Simulation summary

When a Ga atom (neighbours O at 1.79, 1.82, 1.94 and 2.06 Å; nearest metal Ga at 2.90 Å; 2.28 Å from the defect) at an O vacancy (charge +2; the missing O was bonded to 2 Ga and 1 Zn; nearest metals Zn at 1.6 Å, Ga at 2.3 Å, Ga at 2.3 Å, Ga at 2.6 Å and Ga at 3.2 Å) in amorphous InGaZnO4 is calculated with LAK on r2SCAN geometries (remark: such values missed their lab check; a learned potential made the glass), the quadrupole coupling C_Q of ⁷¹Ga is 56.2 MHz and the field-gradient asymmetry η is 0.74.